* amorphous SiO$_{2}$ surface with 4.1 OH nm⁻², etch step (*O)3Si(OH) + HF(g) → (*O)2SiF(OH) + *OH (HF breaking the Si-O back bond), 1.45 nm² cell, Si site starting with 1.60, 1.63, 1.64 and 1.64 Å bonds to O: r2SCAN+rVV10 (remark: one patch of a glass that a learned potential made; one site of one small amorphous model; the surface is metastable, as it has a lower form) ΔZPE of activation from the adsorbed state -0.04 eV, difference in zero-point vibrational energy between the transition state and the separated reactants 0.04 eV, zero-point energy correction to the pre-reaction adsorption energy 0.08 eV, ZPE correction to the reaction energy (separated reactants → product) 0.07 eV